DFT results

Within PET-OMat-S (machine-learned potential), the Y4Ir2Pd (10-11) surface (space group R-3m) (8.2-Å-thick slab) is found to have a surface energy γ of 1.1 J/m2. The (010) surface of RbKS (space group Pnma) (9.9 Å film) was studied in DFT-HSE06, where its surface energy γ equals 0.3 J/m2. Within r2SCAN+SOC, the Ba3Sr3Mg2 (100) surface (space group Immm) (8.9-Å-thick slab) (remark: doubtful: it includes the strain energy of another functional's geometry) is found to have a surface energy γ of 0.4 J/m2. Within PET-OMat-S (machine-learned potential), the CoPTe (100) surface (space group Pmn21) (3.6-Å-thick slab) is found to have a surface energy γ of 0.7 J/m2. Within MS1, the YScZnIn (110) surface (space group F-43m) (7.5-Å-thick slab) (remark: doubtful: it includes the strain energy of another functional's geometry) is found to have a surface energy γ of 1.1 J/m2. the MnCo5Zn2 (100) surface (space group I4/mmm) (6.0-Å-thick slab) was studied in DFT-HSE06 (remark: doubtful: it includes the strain energy of another functional's geometry), where its surface energy γ equals 1.5 J/m2. the Ti3Sn (100) surface (space group I4/mmm) (6.0-Å-thick slab) was studied in DFT-PBEsol, where its surface energy γ equals 1.8 J/m2. The (11-20) surface of CuTiGe (space group P63mc) (4.1 Å film) was studied in r2SCAN+SOC (remark: doubtful: it includes the strain energy of another functional's geometry), where its surface energy γ equals 1.6 J/m2. Within DFT (LDA), the (0001) surface of Ag8Cu (space group P-31m) (6.9 Å film) (remark: doubtful: it includes the strain energy of another functional's geometry) is found to have a surface energy γ of 1.1 J/m2. the Ta3Mo (100) surface (space group Pmma) (9.2-Å-thick slab) was studied in DFT-HSE06 (remark: doubtful: it includes the strain energy of another functional's geometry), where its surface energy γ equals 2.8 J/m2. the YAg8 (110) surface (space group I4/mmm) (18.6-Å-thick slab) was studied in PET-MAD-S 1.6 (machine-learned potential), where its surface energy γ equals 1.0 J/m2. the V2Cr2GaSe8 (110) surface (space group Imm2) (10.1-Å-thick slab) was studied in DFT-PBEsol, where its surface energy γ equals 0.4 J/m2.